Q: What does ωB97X-D3(BJ) give for gaseous MoH2(CH3)Cp?
A: The μ_tot is 2.56 D.

Q: What does HSE06 on r²SCAN geometries give for an In atom (neighbours O at 2.11, 2.17, 2.19, 2.26 and 2.35 Å; H at 1.83 Å; nearest metal In at 3.03 Å; 1.83 Å from the defect) at an O vacancy holding one H (charge +1; as H on metal; the missing O was bonded to 3 In; nearest metals In at 2.0 Å, In at 2.5 Å, Zn at 2.8 Å, In at 2.9 Å and In at 3.3 Å) in amorphous indium gallium zinc oxide with an atomic ratio of In:Ga:Zn = 4:2:3 (remark: such values missed their lab check, which had only other elements; a learned potential made the glass)?
A: The ¹¹⁵In NMR quadrupolar coupling parameter C_Q is 176 MHz and the asymmetry parameter of the nuclear quadrupole interaction is 0.22.